Calculated properties

| formula | theory | remark | formation energy taking CH4(g), H2O(g) and H2(g) as reference states [eV] |
|---|---|---|---|
| CH2C(CH2)CHO on the (0001) surface of ruthenium | rev-vdW-DF2 | this method missed its lab check | 2.90 |